First-principles data

## CaNb4O8 (Cm)
r2SCAN results
DOS(E<sub>F</sub>): 0.23 per eV per atom

## Gd2 Zn17 (P6<sub>3</sub>/mmc)
r2SCAN results
DOS(E<sub>F</sub>): 0.22 per eV per atom

## Eu1 Ge2 Rh1 Ru1 (I-4m2)
r2SCAN results
abs(C<sub>Q</sub>) for Ge: 34.6 MHz
Ge NQR frequency ν<sub>NQR</sub> (highest line): 5.62 MHz

## O1 Se1 Ta1 (P2<sub>1</sub>/c)
r2SCAN+rVV10 results
average Bader volume of Ta: 12.1 Å^3
average Bader volume of O: 13.1 Å^3
average Bader volume of Se: 29.2 Å^3

## Ba1 O2 Pb2 S1 (P2<sub>1</sub>/m)
r2SCAN+rVV10 shifted to the HSE06 gap results
long-wavelength index of refraction: 2.39
high-frequency dielectric constant ε<sub>∞</sub>: 5.73
index of refraction at 589 nm: 2.56
birefringence in the long-wavelength limit: 0.135
birefringence at 589 nm: 0.173
Abbe value: 10

## C1 Fe1 Ge2 Mn1 Sc2 (Cm)
r2SCAN results
carbon electric field gradient (V<sub>zz</sub>): -2.15 ×10²¹ V/m²
asymmetry parameter η of the C EFG tensor: 0.40

## Ni1 Sc6 Sn2 (P-62m)
r2SCAN results
average Bader volume of Sc: 14.2 Å^3
average Bader volume of Ni: 33.7 Å^3
average Bader volume of Sn: 39.6 Å^3

## La2 O1 Sn1 (P4/nmm)
r2SCAN+rVV10 results
V/N: 26.3 Å^3/atom

## F6 Pb1 Rb1 Sc1 (Imma)
r2SCAN shifted to the HSE06 gap results
direct optical absorption onset E<sub>onset</sub> at 1 μm⁻¹: 5.84 eV
calculated energy difference ΔE (absorption onset minus band gap): 0.34 eV
direct optical absorption onset E<sub>onset</sub> at 10 μm⁻¹: 6.42 eV
direct absorption coefficient at 589 nm: 0.00 per μm
photovoltaic efficiency limit of a 0.5 μm film from direct optical transitions: 0.0 %

## Ag4 Mg2 Sn1 (Immm)
r2SCAN results
optical absorption per unit volume of a small spherical particle in water between 400 and 700 nm: 17 μm²/μm³
optical absorption per unit volume of a small spherical particle in water between 700 and 1350 nm: 3.4 μm²/μm³

## As1 Ge2 P3 Zn2 (C2)
r2SCAN shifted to the HSE06 gap results
calculated energy difference ΔE (absorption onset minus band gap): 0.27 eV
direct optical absorption onset E<sub>onset</sub> at 10 μm⁻¹: 2.62 eV
direct absorption coefficient at 589 nm: 1.4 per μm
photovoltaic efficiency limit of a 0.5 μm film from direct optical transitions: 18.3 %

## H9 Ir2 K3 (P6<sub>3</sub>/mmc), 193Ir Mössbauer effect
r2SCAN results
Ir isomer shift δ (vs. Ir metal): 0.47 mm/s

## Co2 Fe1 Ni9 (P4/mmm)
r2SCAN results
E<sub>f</sub>: -0.03 eV/atom

## Ge2 Ir1 Mg1 Sr1 (I-4m2)
r2SCAN results
CIE 1976 lightness: 71
a* value: -3
yellowness (b*): -3
chroma C*: 4

## PdAu3 (I4/mmm)
r2SCAN results
shear modulus G: 28.6 GPa
E-modulus: 80.9 GPa
Poisson's ratio: 0.42
mass density: 17.2 g/cm3
bulk modulus of elasticity: 160 GPa
Ranganathan–Ostoja-Starzewski anisotropy index: 2.2

## C<sub>2</sub>H<sub>8</sub>Co<sub>3</sub>O<sub>10</sub>S<sub>2</sub> (P2<sub>1</sub>/c)
r2SCAN+rVV10 results
K/μ: 1.75
longitudinal elastic wave velocity (v<sub>l</sub>): 5.07 km/s
sound velocity v<sub>T</sub> (shear mode): 2.89 km/s
mean acoustic wave velocity: 3.21 km/s
Debye temperature: 457 K
minimum lattice thermal conductivity κ<sub>min</sub>: 1.4 W/mK